{"formula": "clean (100) surface of TiN", "case": "reaction RuCp2 → C10H9Ru* + H* (by C-H scission, on the surface's metal atoms; RuCp2 = bis(cyclopentadienyl)ruthenium) at a full inhibitor layer of aniline (bound by aniline → C6H6N* + ½ H2; 4.5 per nm²), A = 1.78 nm², P = 10 Pa", "xc": "transition-state theory on optB88-vdW//r²SCAN+rVV10", "remark": "not checked against measurements; from a constrained structure, not a true saddle; its electronic state is in doubt; the final products' energy is unknown; with estimated vibrations", "log10 of the net rate per site in s⁻¹, ignoring competing reactions (150 °C)": -36.3, "log10 of the net rate per site in s⁻¹, ignoring competing reactions (250 °C)": -29.3, "log10 of the net rate per site in s⁻¹, ignoring competing reactions (350 °C)": -24.5}
{"formula": "single Ta atom on free-standing ML 1H-MoS2 with a pair of nearest-neighbour vacant S columns", "xc": "rev-vdW-DF2 on r²SCAN+rVV10 geometries", "remark": "the same calculation in r2SCAN+rVV10 missed its lab check; a lower state that displaces an atom of the sheet isn't counted", "binding energy (at its deepest site, against the free atom, positive if bound) [eV]": 7.30, "energy relative to an adatom on the pristine sheet (at its deepest site) [eV]": -4.13}
{"formula": "the gas-phase dissociative ionization e⁻ + PtOF2 → PtF2⁺ + O + 2 e⁻", "xc": "B2GP-PLYP-D3(BJ)//ωB97X-D3(BJ)", "remark": "not checked against measurements", "thermochemical threshold energy at 0 K [eV]": 13.87}
{"formula": "IrCl3* + SiH3* → IrCl2* + SiH3Cl* on Ir(111)", "xc": "rev-vdW-DF2", "remark": "this method puts whole depositions too far uphill; a bond is so stretched that an adsorbate may be little more than its pieces", "reaction energy (each species adsorbed separately) [eV]": 0.59}
{"formula": "a-Si3N4 with 4.3 NH2/nm² and 4.3 NH/nm²", "case": "reaction N-H* + PH2(tBu) → N-PH(tBu)* + H2 (PH2(tBu) = (tert-butyl)phosphine), cell footprint 1.16 nm²", "xc": "ωB97M-V//r²SCAN+rVV10 with a CCSD(T) cluster correction", "remark": "r2SCAN+rVV10 missed its lab check on barriers; its edge-sharing tetrahedra may be unusually reactive; one patch of a glass that a learned potential made; the slab has a lower form", "transition-state energy (relative to the separated reactants) [eV]": 1.95}
{"formula": "methylated amorphous SiO2 (a model of SiOCH), with 2.8 Si-CH3 and 1.4 OH per nm²", "case": "reaction imidazole → N2C3H3* + H* (by N-H scission, opening one of the surface's Si-O bonds), 1.45 nm² cell, gas at 10 Pa", "xc": "transition-state theory on r²SCAN+rVV10", "remark": "this method missed its lab check on sticking probabilities; a lower path may exist; one patch of a glass that a learned potential made; the product can fall back, so it assumes a further step that takes 1 s; the slab may have a lower form; with estimated vibrations", "log10 of the net rate per site in s⁻¹, ignoring competing reactions (150 °C)": -24.3, "log10 of the net rate per site in s⁻¹, ignoring competing reactions (250 °C)": -22.2, "log10 of the net rate per site in s⁻¹, ignoring competing reactions (350 °C)": -20.8, "log10 of the net rate per site in s⁻¹, ignoring competing reactions (450 °C)": -19.8}
{"formula": "CHCC(ads) → CH(ads) + C2(ads) on Ni(111)", "xc": "rev-vdW-DF2", "C-C distance in the transition state (breaking bond) [Å]": 1.94, "magnitude of the transition state's imaginary frequency (rigid slab) [cm-1]": 484, "net Bader charge on the adsorbate in the transition state [e]": -1.06, "zero-point correction to the forward barrier [eV]": -0.06}
{"formula": "cubic yttrium oxide", "sg": "Ia-3", "case": "diffusion of the Ti_Y-V_Y complex, path: the lowest for long-range travel, charge -2", "xc": "r2SCAN", "remark": "a rival form or path lies close; not checked against measurements", "migration volume (positive if pressure raises the barrier) [Å³]": 5.0, "slope of the migration barrier with tensile biaxial strain in the (001) plane (minimum over orientations) [meV/%]": -241, "slope of the migration barrier with tensile biaxial strain in the (001) plane (maximum over orientations) [meV/%]": 122, "slope of the migration barrier with tensile strain under uniaxial stress along [110] (minimum over orientations) [meV/%]": -161, "slope of the migration barrier with tensile strain under uniaxial stress along [110] (maximum over orientations) [meV/%]": 61}
{"formula": "Sb⁻ production from gas-phase SbF by electron attachment with F atom loss", "xc": "PBE0-D3(BJ)//ωB97X-D3(BJ)", "remark": "not checked against measurements", "thermochemical threshold energy at 0 K [eV]": 3.02}
{"formula": "the aqueous cleavage of the Si-N bond of SiF3-NHSiH3 (a cluster model of silicon nitride) by F⁻", "case": "3 further explicit waters, etchant at 1 mol/L, associative path", "xc": "DLPNO-CCSD(T)/CBS//B3LYP-D4 plus ωB97M-V/SMD solvation", "remark": "this method missed its lab check; the change with temperature is unreliable; ωB97M-V's Si-N barriers are far below those from measured etch rates", "log10 of the Eyring rate per bond in s⁻¹ (80 °C, 1 mol/L of etchant)": 3.9}
{"formula": "gas-phase dissociation ZrCpF⁺ → ZrF + Cp⁺", "xc": "ωB97M-V//ωB97X-D3(BJ)", "remark": "not checked against measurements; a ground state's spin is unsure", "dissociation energy at 0 K [eV]": 6.94}
{"formula": "isolated neutral Rb–Tl atom pair", "case": "b = 0 trajectory on the lowest electronic state found, as a function of relative translational energy", "xc": "scalar-relativistic PBE0", "remark": "not checked against measurements", "distance of closest approach (at 300 eV) [Å]": 0.975, "distance of closest approach (at 1000 eV) [Å]": 0.724, "distance of closest approach (at 3000 eV) [Å]": 0.525}
{"formula": "a-Ta2O5 with a surface OH coverage of 4.7 per nm²", "case": "MoO2Cl2 adsorbed on a full inhibitor layer of ethanol (bound by EtOH + OH* → C2H5O* + H2O; 4.7 per nm²), less one molecule per cell,, cell footprint 1.27 nm²", "xc": "ωB97M-V//r²SCAN+rVV10", "remark": "not checked against measurements; one patch of a glass that a learned potential made; the slab has a lower form", "molecular adsorption energy (negative if bound) [eV]": -1.16}
{"formula": "the gas-phase reaction Rh(iPr-amd)(C2H4)2 + H2 → RhH(C2H4)2 + HiPr-amd", "case": "iPr-amd: N,N'-diisopropylacetamidinato", "xc": "ωB97M(2)//PBE0-D3(BJ)", "remark": "not checked against measurements; the saddle lies below the separated products; oxidative addition wasn't searched", "activation enthalpy at 298 K (one step, from separated reactants) [kJ/mol]": 74.5}
{"formula": "a-InGaO (In:Ga = 1:5)", "case": "Ga atom (bonded to 4 O; 3.29 Å from the defect) at interstitial H (charge -1; as H on metal; nearest metals Ga at 1.6 Å, Ga at 2.6 Å, Ga at 3.1 Å, Ga at 3.2 Å and Ga at 3.3 Å)", "xc": "LAK on r²SCAN geometries", "remark": "such values missed their lab check; a learned potential made the glass; usually not the lowest form at this charge", "quadrupole coupling C_Q of ⁷¹Ga [MHz]": -18.2}
{"formula": "AlEt3 adsorbed on bare cubic TaN(100), distorted", "case": "0.65 intact molecules per nm²", "xc": "vdW-DF2", "remark": "the thin slab distorts; the surface is metastable, as it has a lower form", "shortest bond from adsorbate Al to surface N [Å]": 1.95}
{"formula": "bare Ge(100), with buckled dimers (p(2×2))", "case": "N atom (bonded to 2 C and Si, and to Ge of the surface) of intact adsorbed SiMe3(NMe2), coverage 0.78 per nm²", "xc": "PBEsol ΔSCF on r²SCAN+rVV10 geometries", "remark": "not checked against measurements", "core-level N 1s binding-energy shift (relative to N bonded to 2 C and Si in gaseous SiMe3(NMe2)) [eV]": 0.78}
{"formula": "rutile tin dioxide", "sg": "P42/mnm", "case": "interstitial Ta atom (Ta_i)", "xc": "HSE06", "distance from the Ta atom to its nearest neighbour, O (charge +5) [Å]": 1.88, "distance from the Ta atom to its nearest neighbour, O (charge +3) [Å]": 1.88}
{"formula": "the gas-phase dissociation TiO(OH) → TiO + OH", "xc": "ωB97M-V//ωB97X-D3(BJ)", "remark": "not checked against measurements", "bond dissociation energy at 0 K [eV]": 4.69}
{"formula": "polar orthorhombic (Pca21) Hf0.5Zr0.5O2 with Ca on 6.25% of the cation sites and compensating vacancies on 3.12% of the O sites", "case": "coherently strained (111) film, -2% biaxial, disorder represented by one Hf15Zr15Ca2O62 quasirandom cell, single ferroelectric domain, 1-axis long, 3-axis parallel to the fluorite-referenced polarization", "xc": "r2SCAN", "remark": "not checked against measurements", "piezoelectric constant d33,f of a clamped film (along its normal) [pm/V]": -5.83}
{"formula": "amorphous InGaZnO4 of low density (5.53 g/cm³)", "case": "Zn atom (bonded to 4 O; 3.09 Å from the defect) at interstitial H (charge +1; as a hydroxyl; nearest metals Zn at 2.5 Å, Ga at 2.7 Å, In at 2.8 Å, Zn at 2.9 Å and Zn at 3.0 Å)", "xc": "r2SCAN", "remark": "not checked against measurements; a learned potential made the glass; without the cell's charged background, about 0.2 eV higher per unit of positive charge; with the core hole its sign may differ", "initial-state Zn 1s binding-energy shift (relative to its element's mean in the defect-free film) [eV]": -0.15, "initial-state Zn 1s binding-energy shift (relative to the same atom without the defect) [eV]": 0.12}
{"formula": "the reaction CHC* + O* → C2* + OH* on W(110)", "xc": "harmonic transition-state theory on RPBE//rev-vdW-DF2", "log10 of the forward rate constant in s⁻¹ (200 °C, per site at unit coverages)": -5.9, "log10 of the forward rate constant in s⁻¹ (300 °C, per site at unit coverages)": -2.6, "log10 of the forward rate constant in s⁻¹ (400 °C, per site at unit coverages)": -0.2, "log10 of the backward rate constant in s⁻¹ (300 °C, per site at unit coverages)": 7.7}
{"formula": "amorphous InGaZnO_x (In/Ga/Zn molar ratio 3/1/1)", "case": "O atom (bonded to 3 In and 1 Zn; 3.47 Å from the defect) at interstitial H (charge -1; as a hydroxyl; nearest metals In at 2.7 Å, In at 2.8 Å, In at 2.9 Å, In at 3.0 Å and Zn at 3.1 Å)", "xc": "r2SCAN", "remark": "such values missed their lab check; a learned potential made the glass; metals trap two of the electrons, and in HSE06 such forms are almost never as stable as charge +1; includes a lasting rearrangement of the glass", "quadrupole coupling C_Q of ¹⁷O [MHz]": 1.73, "field-gradient asymmetry η": 0.83}
{"formula": "bare Si(001) slab with the (2×1) reconstruction", "case": "gain peak (mostly the Si-H stretch of SiH bonded to C and two Si) in the infrared difference spectrum (after less before, reacting groups only, field normal to the surface, 20 cm-1 line width) of the step SiH4(g) → SiH3* + H* (at the two atoms of one dimer (bare Si and bare C)), cell covering 2.4 square nanometres", "xc": "r²SCAN+rVV10", "remark": "the structure has an imaginary mode, so may not be a minimum; the product may have lower forms", "harmonic wavenumber [cm-1]": 2169}
{"formula": "a-HfO2 with a surface OH coverage of 6.7 per nm²", "case": "reaction O-H* + RuCp2 → O-Ru(C5H5)* + CpH (RuCp2 = bis(cyclopentadienyl)ruthenium), cell footprint 1.19 nm²", "xc": "ωB97M-V//r²SCAN+rVV10", "remark": "r2SCAN+rVV10 missed its lab check on barriers; one patch of a glass that a learned potential made", "activation barrier (from the adsorbed state) [eV]": 2.46, "transition-state energy (relative to the separated reactants) [eV]": 1.30}
{"formula": "aqueous cleavage of the Si-Br bond of Si(SiH3)3-Br (a cluster model of silicon after a halogen's etch) by water (helped by F⁻)", "case": "3 additional explicit H₂O, etchant at 1 mol L⁻¹, associative reaction path", "xc": "LC-ωPBE-D3(BJ)/SMD//B3LYP-D4", "remark": "this method missed its lab check; no saddle was found, so a constrained structure stands in for it; in ωB97M-V/SMD it lies below a neighboring minimum, so is no barrier from that side", "Gibbs energy of the first transition state relative to the separated reactants (Si-O forms, 25 °C) [kJ/mol]": 25.5}
{"formula": "reaction Ru(cymene)(tmm)* → Ru(CH2C(CH)CH2)(cymene)* + H* on Ru(0001) precovered with 10.1 H per nm²", "case": "1.59 nm² cell, cymene: p-cymene, tmm: trimethylenemethane", "xc": "harmonic transition-state theory on optB88-vdW//rev-vdW-DF2", "remark": "the same calculation in rev-vdW-DF2 missed its lab check on clean surfaces' barriers; the search may have missed a lower arrangement of the layer; any barrier to entering the layer is left out; may be too fast, as any rise to the separated fragments isn't counted", "log10 of the reaction probability per collision from the gas (300 °C, if the layer doesn't block it)": 0.0}
{"formula": "SrPtSi", "sg": "P213", "case": "r2SCAN structure", "xc": "LAK + Boltzmann transport with a constant mean free path", "remark": "the same calculation in r2SCAN missed its lab check", "ordinary weak-field Hall coefficient at 295 K (negative if electron-like) [×10⁻¹⁰ m³/C]": 11.5}
{"formula": "dangling bond on an N atom bonded to three Ga, near SiO2/polar-GaN interfaces", "case": "0.8 Å into the GaN from interface 2, the N face, (000-1), of GaN against SiO2, total charge 0, reaction: N• + H2 → N-H + H", "xc": "r2SCAN", "remark": "one path at one site in one model; a higher saddle may be missing; not checked against measurements", "forward barrier [eV]": 0.62, "reverse barrier [eV]": 0.94}
{"formula": "a-GaZnO (Ga:Zn = 5:1)", "case": "Zn atom (neighbours O at 1.97, 1.97, 2.01 and 2.13 Å; H at 1.83 Å; nearest metal Ga at 2.85 Å; 1.83 Å from the defect) at interstitial H (charge 0; as H on metal; nearest metals Zn at 1.8 Å, Zn at 2.3 Å, Ga at 2.5 Å, Ga at 2.9 Å and Ga at 3.1 Å)", "xc": "HSE06 on r²SCAN geometries", "remark": "a learned potential made the glass; this form is never the stable one in HSE06", "net s spin on the atom (in its PAW sphere) [electrons]": -0.006, "net p spin on the atom (in its PAW sphere) [electrons]": 0.007, "net d spin on the atom (in its PAW sphere) [electrons]": 0.043}
{"formula": "SiClF2 adsorbed on CoSi(100) exposing both Co and Si atoms", "xc": "rev-vdW-DF2", "shortest bond from adsorbate Si to surface Co [Å]": 2.23, "shortest bond from adsorbate Cl to surface Co [Å]": 2.38, "F-Si bond length within the adsorbate [Å]": 1.61, "Si-Cl bond length within the adsorbate [Å]": 2.27}
{"formula": "gaseous ZnEt(CF3)", "case": "name: ethyl(trifluoromethyl)zinc", "xc": "r²SCAN-D4//ωB97X-D3(BJ)", "remark": "this method's mean absolute error is over its lab check's limit", "vertical ionization energy [eV]": 9.41}